First-principles data

Crystal  Space group  Method  Energy of formation [eV per atom]
FeGe2O6Zn  R3, No. 146  DFT-r2SCAN  -1.69